QSGW predicts that MgO (ε_[110] = +1.6%, uniaxial) has a calculated Eg of 8.79 eV. In the lab, unstrained MgO (Fm-3m) shows a band gap of 7.7 eV (approximate).
r2SCAN gives FrTl2NbS4 (space group I-42m) an atomic volume of 32.6 Å³/atom.
PBEsol predicts that CsNaCdS2 (space group #119) has a hole eff. mass (directional harmonic avg.) of 0.681 m_e, a polycrystalline shear modulus in the Voigt-Reuss-Hill approximation of 12.58 GPa, a Young's modulus (Voigt–Reuss–Hill average) of 32.06 GPa, an elastic constant C11 of 54.45 GPa and an elastic constant C12 of 13.37 GPa.
r2SCAN gives GaAlNP (space group #160) a mean density of states in a window of roughly ±0.2 eV centred on EF of 0.055 states/eV per atom.